We ran r²SCAN-D4/SMD//B3LYP-D4 on HO2⁻ oxidation of the Si-Si bond in Si(OH)3-Si(SiH3)(GeH3)2, a cluster model of SiGe, in water (multistep oxidation in 1 M etchant with 3 extra explicit solvent waters) (remark: this method missed its lab check) and found that its Gibbs energy barrier at 25 °C (largest rise from the reactants or any minimum reached first) is 42.8 kJ/mol and its log10 of the Eyring rate per bond in s⁻¹ (25 °C, 1 mol/L of etchant) is 5.3.
When the aqueous oxidation of the Si-H bond of Si-H at a corner of a ten-atom cage cut from silicon and capped with H, as on a (111) face (a cluster model of silicon) by peracetic acid (3 additional explicit waters, etchant concentration 1 mol L⁻¹, via a stepwise oxidation mechanism, not the lowest route located) is calculated with ωB97M-V/SMD//B3LYP-D4 (remark: this method missed its lab check), the Gibbs energy barrier at 25 °C (largest rise from the reactants or any minimum reached first) is 141.0 kJ/mol.
We ran LC-ωPBE-D3(BJ)/SMD//B3LYP-D4 on the reaction SiH2(SiH3)-SiH3 + H2O (Si-Si cleavage, aqueous, Si cluster model) (1 additional explicit water molecule(s), neat water, direct mechanism without adduct) (remark: this method missed its lab check) and found that its Gibbs energy barrier at 25 °C (largest rise from the reactants or any minimum reached first) is 172.7 kJ/mol and its log10 of the Eyring rate per bond in s⁻¹ (25 °C, in pure water) is -17.5.
When the aqueous oxidation of the Si-Ge bond of SiH3-GeH3 (a cluster model of SiGe) by H2O2 with F⁻ (3 further explicit waters, etchant at 1 mol/L, its parts already together, multistep oxidation) is calculated with LC-ωPBE-D3(BJ)/SMD//B3LYP-D4 (remark: this method missed its lab check; ωB97M-V's barriers for Ge and SiGe are far above those from measured etch rates), the Gibbs energy barrier at 25 °C (largest rise from the reactants or any minimum reached first) is 126.4 kJ/mol and the log10 of the Eyring rate per bond in s⁻¹ (25 °C, 1 mol/L of preassociated etchant) is -9.4.
When the Si-Si bond rupture of SiHF-Si under attack by water (with help from NH3) in aqueous solution, on an edge of a ten-atom cage of silicon with H caps, as on a (100) face (cluster model) (plus 3 explicit H2O, etchant conc. 1 M, proceeding associatively) is calculated with LC-ωPBE-D3(BJ)/SMD//B3LYP-D4 (remark: this method missed its lab check), the Gibbs energy barrier at 25 °C (largest rise from the reactants or any minimum reached first) is 46.8 kJ/mol and the log10 of the Eyring rate per bond in s⁻¹ (25 °C, 1 mol/L of etchant) is 4.6.
When F⁻-induced Si–O bond scission in Si(CH3)(OH)2–OSiH3 (low-k SiCOH cluster model) in aqueous solution (plus 4 explicit H2O, etchant conc. 1 M, proceeding associatively) is calculated with ωB97M-V/C-PCM//B3LYP-D4 (remark: this method missed its lab check), the Gibbs energy barrier at 25 °C (largest rise from the reactants or any minimum reached first) is 57.8 kJ/mol and the log10 of the Eyring rate per bond in s⁻¹ (25 °C, 1 mol/L of etchant) is 2.7.
We ran r²SCAN-D4/SMD//B3LYP-D4 on H3PO4-assisted hydrolysis of the Ge–Ge bond in the germanium cluster model GeH(GeH3)(OH)-GeH3 in aqueous solution (3 additional explicit water molecules, 1 M etchant, direct pathway without adduct formation) (remark: this method missed its lab check; ωB97M-V's barriers for Ge and SiGe are far above those from measured etch rates) and found that its Gibbs energy barrier at 25 °C (largest rise from the reactants or any minimum reached first) is 142.5 kJ/mol and its log10 of the Eyring rate per bond in s⁻¹ (25 °C, 1 mol/L of etchant) is -12.2.
We ran r²SCAN-D4/SMD//B3LYP-D4 on Si–N bond scission by aqueous HF/HCl in the SiN_x model cluster Si(NH2)2(OH)-NH2 (1 M pre-complexed etchant, +3 explicit H2O, associative route) (remark: this method missed its lab check; ωB97M-V's Si-N barriers are far below those from measured etch rates) and found that its Gibbs energy barrier at 25 °C (largest rise from the reactants or any minimum reached first) is 35.1 kJ/mol and its log10 of the Eyring rate per bond in s⁻¹ (25 °C, 1 mol/L of preassociated etchant) is 6.6.
When the Si–Si cleavage step in silicon wet etching by aqueous HF with H3O⁺ (cluster model Si(SiH3)2F-SiH3) (1 M pre-complexed etchant, +3 explicit H2O, associative route) is calculated with PBE0-D3(BJ)/SMD//B3LYP-D4 (remark: this method missed its lab check), the Gibbs energy barrier at 25 °C (largest rise from the reactants or any minimum reached first) is 137.1 kJ/mol and the log10 of the Eyring rate per bond in s⁻¹ (25 °C, 1 mol/L of preassociated etchant) is -11.2.
When Si–O bond cleavage in Si(OH)2F-OSiH3 (a cluster model of SiO2) by HF2⁻ in aqueous solution (explicit solvation by 6 further H2O, 1 mol dm⁻³ etchant, associative mechanism as an alternative to the lowest route found) is calculated with PBE0-D3(BJ)/SMD//B3LYP-D4 (remark: this method missed its lab check), the Gibbs energy barrier at 25 °C (largest rise from the reactants or any minimum reached first) is 43.4 kJ/mol.
When the aqueous cleavage of the Si-Si bond of Si(OH)-Si at a corner of a ten-atom cage cut from silicon and capped with H, as on a (111) face (a cluster model of silicon) by HF with H3O⁺ (1 M pre-complexed etchant, +3 explicit H2O, associative route) is calculated with r²SCAN-D4/SMD//B3LYP-D4 (remark: this method missed its lab check; a lower path may exist), the Gibbs energy barrier at 25 °C (largest rise from the reactants or any minimum reached first) is 108.5 kJ/mol and the log10 of the Eyring rate per bond in s⁻¹ (25 °C, 1 mol/L of preassociated etchant) is -6.2.
When Si–O bond cleavage in Si(GeH3)3-OH (a cluster model of SiGe) by HF2⁻ in aqueous solution (plus 3 explicit H2O, etchant conc. 1 M, proceeding associatively) is calculated with r²SCAN-D4/SMD//B3LYP-D4 (remark: this method missed its lab check), the Gibbs energy barrier at 25 °C (largest rise from the reactants or any minimum reached first) is 46.5 kJ/mol and the log10 of the Eyring rate per bond in s⁻¹ (25 °C, 1 mol/L of etchant) is 4.7.
When the aqueous cleavage of the Ga-O bond of Ga(OH)2(H2O)-OSn(OH)3 (a cluster model of an oxide of In, Ga, Zn or Sn, such as IGZO or ITO) by HF with H3O⁺ (route starting with metal binding of the new group, in 1 M pre-associated etchant with 3 extra explicit solvent waters) is calculated with ωB97M-V/SMD//B3LYP-D4 (remark: this method missed its lab check; the metal has fewer neighbors than in many solids, so may react far more easily than its film; the metal may hold too few waters; ωB97M-V's barriers on metals are below measured ones; forms with a further bridge, which can be much lower, were left out), the Gibbs energy barrier at 25 °C (largest rise from the reactants or any minimum reached first) is 54.2 kJ/mol and the log10 of the Eyring rate per bond in s⁻¹ (25 °C, 1 mol/L of preassociated etchant) is 3.3.
When the aqueous cleavage of the Si-Ge bond of SiH2(GeH3)-GeH3 (a cluster model of SiGe) by HF2⁻ (no further explicit waters, etchant at 1 mol/L, associative path) is calculated with ωB97M-V/SMD//B3LYP-D4 (remark: this method missed its lab check; with so few waters the barrier may be far off; ωB97M-V's barriers for Ge and SiGe are far above those from measured etch rates), the Gibbs energy barrier at 25 °C (largest rise from the reactants or any minimum reached first) is 62.2 kJ/mol, the log10 of the Eyring rate per bond in s⁻¹ (25 °C, 1 mol/L of etchant) is 1.9 and the log10 of the second-order Eyring rate constant per bond in L mol⁻¹ s⁻¹ (25 °C, dilute limit) is 1.9.
When the Si–C bond-breaking reaction of SiF3-CH2Si(OH)3 (a cluster modeling SiC or SiCO) with F⁻ in water (explicit solvation by 3 further H2O, 1 mol dm⁻³ etchant, associative mechanism as an alternative to the lowest route found) is calculated with PBE0-D3(BJ)/SMD//B3LYP-D4 (remark: this method missed its lab check; the vibrations don't confirm a saddle), the Gibbs energy barrier at 25 °C (largest rise from the reactants or any minimum reached first) is 123.5 kJ/mol.
When HO2⁻ oxidation of the Si-Si bond in SiF3-Si(SiH3)(GeH3)2, a cluster model of SiGe, in water (3 additional explicit waters, etchant concentration 1 mol L⁻¹, via a stepwise oxidation mechanism, not the lowest route located) is calculated with PBE0-D3(BJ)/SMD//B3LYP-D4 (remark: this method missed its lab check; rough, as a constrained structure stands in for a saddle), the Gibbs energy barrier at 25 °C (largest rise from the reactants or any minimum reached first) is 54.0 kJ/mol.
We ran ωB97M-V/SMD//B3LYP-D4 on the aqueous oxidation of the Si-Si bond of SiH2(NH2)-SiH3 (a cluster model of silicon-rich nitride) by H2O2 (3 additional explicit waters, etchant concentration 1 mol L⁻¹, via a stepwise oxidation mechanism, not the lowest route located) (remark: this method missed its lab check; rough, as a constrained structure stands in for a saddle; probably too high, as this functional overestimates saddles with a long O-O bond) and found that its Gibbs energy barrier at 25 °C (largest rise from the reactants or any minimum reached first) is 72.2 kJ/mol.
We ran LC-ωPBE-D3(BJ)/SMD//B3LYP-D4 on the reaction in water of the H2F3⁻ anion with the silicon nitride model compound Si(NHSiH3)2(NH2)-NH2 to break the Si–N bond (plus 3 explicit H2O, etchant conc. 1 M, proceeding associatively) (remark: this method missed its lab check; another path, with a much lower barrier, may be taken instead; a deeper minimum may come first, from which it would be higher; ωB97M-V's Si-N barriers are far below those from measured etch rates) and found that its Gibbs energy barrier at 25 °C (largest rise from the reactants or any minimum reached first) is 27.8 kJ/mol and its log10 of the Eyring rate per bond in s⁻¹ (25 °C, 1 mol/L of etchant) is 7.9.
When the aqueous cleavage of the Si-N bond of Si(NH2)2(OH)-NHSiH3 (a cluster model of silicon nitride) by OH⁻ (2 further explicit waters, etchant at 1 mol/L, an alternative to the lowest path found, associative path) is calculated with r²SCAN-D4/SMD//B3LYP-D4 (remark: this method missed its lab check; ωB97M-V's Si-N barriers are far below those from measured etch rates), the Gibbs energy barrier at 25 °C (largest rise from the reactants or any minimum reached first) is 61.4 kJ/mol.
When the aqueous cleavage of the Si-O bond of Si(OH)3-OB(OH)3⁻ (a cluster model of borosilicate glass) by HF with H3PO4 (1 M pre-complexed etchant, +3 explicit H2O, associative route, alternative to the lowest route found) is calculated with r²SCAN-D4/SMD//B3LYP-D4 (remark: this method missed its lab check), the Gibbs energy barrier at 25 °C (largest rise from the reactants or any minimum reached first) is 58.3 kJ/mol.
When the aqueous cleavage of the Si-H bond of Si(SiH3)2(OH)-H (a cluster model of silicon) by HF with H3O⁺ (3 further explicit waters, etchant at 1 mol/L, its parts already together, an alternative to the lowest path found, associative path) is calculated with ωB97M-V/C-PCM//B3LYP-D4 (remark: this method missed its lab check), the Gibbs energy barrier at 25 °C (largest rise from the reactants or any minimum reached first) is 93.8 kJ/mol.
When the aqueous cleavage of the Si-Si bond of SiF3-Si(SiH3)2GeH3 (a cluster model of SiGe) by water (3 further explicit waters, in pure water, associative path) is calculated with ωB97M-V/C-PCM//B3LYP-D4 (remark: this method missed its lab check), the Gibbs energy barrier at 25 °C (largest rise from the reactants or any minimum reached first) is 86.0 kJ/mol and the log10 of the Eyring rate per bond in s⁻¹ (25 °C, in pure water) is -2.3.
When the etch reaction of GeH(OH)2-GeH3 with NH4⁺/HF2⁻ (germanium cluster model, Ge-Ge bond breaking, aqueous) (1 M pre-complexed etchant, +3 explicit H2O, associative route) is calculated with LC-ωPBE-D3(BJ)/SMD//B3LYP-D4 (remark: this method missed its lab check; ωB97M-V's barriers for Ge and SiGe are far above those from measured etch rates), the Gibbs energy barrier at 25 °C (largest rise from the reactants or any minimum reached first) is 152.2 kJ/mol and the log10 of the Eyring rate per bond in s⁻¹ (25 °C, 1 mol/L of preassociated etchant) is -13.9.
We ran r²SCAN-D4/SMD//B3LYP-D4 on the Si-N bond-breaking reaction in wet etching of silicon nitride (modeled as a Si(NH2)(OH)2-NH2 cluster) by aqueous HF2⁻ with NH4⁺ (1 M pre-complexed etchant, +3 explicit H2O, associative route) (remark: this method missed its lab check; ωB97M-V's Si-N barriers are far below those from measured etch rates) and found that its Gibbs energy barrier at 25 °C (largest rise from the reactants or any minimum reached first) is 22.4 kJ/mol and its log10 of the Eyring rate per bond in s⁻¹ (25 °C, 1 mol/L of preassociated etchant) is 8.9.
We ran r²SCAN-D4/SMD//B3LYP-D4 on GeH2(OH)-SiH3 + NH4⁺/F⁻ (aqueous Ge–Si cleavage, SiGe cluster model) (with 3 additional explicit waters, etchant as a preformed complex at 1 M, direct adduct-free alternative to the lowest pathway located) (remark: this method missed its lab check; rough, as a constrained structure stands in for a saddle; ωB97M-V's barriers for Ge and SiGe are far above those from measured etch rates) and found that its Gibbs energy barrier at 25 °C (largest rise from the reactants or any minimum reached first) is 138.0 kJ/mol.
When the aqueous cleavage of the Si-Sb bond of SiH2(OH)-SbH2 (a cluster model of antimony-doped silicon) by water (helped by H3PO4) (3 additional explicit water molecules, 1 M etchant, direct pathway without adduct formation) is calculated with LC-ωPBE-D3(BJ)/SMD//B3LYP-D4 (remark: this method missed its lab check), the Gibbs energy barrier at 25 °C (largest rise from the reactants or any minimum reached first) is 78.1 kJ/mol and the log10 of the Eyring rate per bond in s⁻¹ (25 °C, 1 mol/L of etchant) is -0.9.
We ran ωB97M-V/SMD//B3LYP-D4 on the aqueous cleavage of the Si-O bond of SiH2(OSiH3)-OSiH3 (a cluster model of hydrogen silsesquioxane) by F⁻ (3 further explicit waters, etchant at 1 mol/L, associative path) (remark: this method missed its lab check; rough, as its top isn't a saddle) and found that its Gibbs energy barrier at 25 °C (largest rise from the reactants or any minimum reached first) is 68.0 kJ/mol, its log10 of the Eyring rate per bond in s⁻¹ (25 °C, 1 mol/L of etchant) is 0.9 and its log10 of the second-order Eyring rate constant per bond in L mol⁻¹ s⁻¹ (25 °C, dilute limit) is 0.9.
We ran PBE0-D3(BJ)/SMD//B3LYP-D4 on the aqueous cleavage of the Si-N bond of Si(OH)3-N(SiH3)2 (a cluster model of silicon nitride) by acetic acid (3 further explicit waters, etchant at 1 mol/L, associative path) (remark: this method missed its lab check; ωB97M-V's Si-N barriers are far below those from measured etch rates) and found that its Gibbs energy barrier at 25 °C (largest rise from the reactants or any minimum reached first) is 76.2 kJ/mol and its log10 of the Eyring rate per bond in s⁻¹ (25 °C, 1 mol/L of etchant) is -0.6.
We ran LC-ωPBE-D3(BJ)/SMD//B3LYP-D4 on the aqueous cleavage of the Si-O bond of SiF3-OZr(OH)3 (a cluster model of a silicate of Zr) by HF2⁻ (3 further explicit waters, etchant at 1 mol/L, an alternative to the lowest path found, associative path) (remark: this method missed its lab check; the metal has fewer neighbors than in many solids, so may react far more easily than its film; the metal may hold too few waters; forms with a further bridge, which can be much lower, were left out) and found that its Gibbs energy barrier at 25 °C (largest rise from the reactants or any minimum reached first) is 59.8 kJ/mol.
We ran ωB97M-V/C-PCM//B3LYP-D4 on the aqueous cleavage of the Si-Si bond of Si(OH)2-Si on an edge of a ten-atom cage cut from silicon and capped with H, as on a (100) face (a cluster model of silicon) by acid hydrolysis with H3O⁺ (3 additional explicit water molecules, 1 M etchant, direct pathway without adduct formation) (remark: this method missed its lab check; probably too high, as the hydronium must stay beside the bond) and found that its Gibbs energy barrier at 25 °C (largest rise from the reactants or any minimum reached first) is 141.3 kJ/mol and its log10 of the Eyring rate per bond in s⁻¹ (25 °C, 1 mol/L of etchant) is -12.0.
When the Si(OSiH3)(OH)F-OSiH3 + HF2⁻ + NH4⁺ reaction (aqueous, Si-O cleavage, SiO2 cluster model) (1 M pre-complexed etchant, +3 explicit H2O, associative route, alternative to the lowest route found) is calculated with PBE0-D3(BJ)/SMD//B3LYP-D4 (remark: this method missed its lab check), the Gibbs energy barrier at 25 °C (largest rise from the reactants or any minimum reached first) is 51.2 kJ/mol.
We ran PBE0-D3(BJ)/SMD//B3LYP-D4 on In–O bond cleavage in In(OH)2(H2O)-OIn(OH)2(H2O) (a cluster model of In2O3) by H2PO4⁻ in aqueous solution (3 additional explicit waters, etchant concentration 1 mol L⁻¹, via initial coordination of the entering ligand to the metal, not the lowest route located) (remark: this method missed its lab check; the metal has fewer neighbors than in many solids, so may react far more easily than its film; the metal may hold too few waters; ωB97M-V's barriers on metals are below measured ones; forms with a further bridge, which can be much lower, were left out) and found that its Gibbs energy barrier at 25 °C (largest rise from the reactants or any minimum reached first) is 53.0 kJ/mol.